With PET-OMat-S (machine-learned potential), we obtain for rhombohedral InBPAs in R3m an elastic stiffness c44 of 41.08 GPa.